Simulation summary

formula	symmetry	system	functional	remark	energy of formation [eV]
tetragonal Al5CoTaTi3	P4mm, no. 99	neutral aluminum antisite on the titanium site (site 2 of 3), 40-atom simulation cell, with respect to the elemental phases	PET-MAD-S 1.6 (machine-learned potential)	-	0.33
cubic AlCuFeTi	F-43m, no. 216	neutral copper antisite on the titanium site, 32-atom simulation cell, with respect to the elemental phases	HSE06	doubtful: it includes the strain energy of another functional's geometry	-6.26
hexagonal In3AuPd5	P6_3/mcm, no. 193	neutral gold-site vacancy, 36-atom simulation cell, with respect to the elemental phases	GGA-PBEsol	-	0.97
tetragonal InSc2MgN	P4/mmm, no. 123	neutral indium antisite on the scandium site, 30-atom simulation cell, with respect to the elemental phases	r²SCAN	-	3.03
trigonal Ga5RhZr3	P31m, no. 157	neutral zirconium-site vacancy, 27-atom simulation cell, with respect to the elemental phases	r²SCAN	-	2.51
rhombohedral Pt6ScMg8	R-3, no. 148	neutral magnesium-site vacancy (11-fold site), 30-atom simulation cell, with respect to the elemental phases	HSE06	doubtful: it includes the strain energy of another functional's geometry	2.15
tetragonal In4CuAu	P4/mmm, no. 123	neutral gold-site vacancy, 24-atom simulation cell, with respect to the elemental phases	GGA-PBEsol	-	1.23
cubic ZnRhSb	F-43m, no. 216	neutral antimony-site vacancy, 24-atom simulation cell, with respect to the elemental phases	r²SCAN	-	2.63